monoclinic indium gallium zinc oxide [P2/m, #10], silicon-zinc pair (SiGa–ZnGa), Ga/Zn order: rows, net charge: +1, spin: 1/2, symmetry: ~C1 by PBEsol on HSE06 geometries → net spin on all the Ga atoms -0.01 electrons, net spin on all the In atoms 0.00 electrons, net spin on all the O atoms 0.91 electrons, net spin on all the Si atoms 0.00 electrons, net spin on all the Zn atoms 0.10 electrons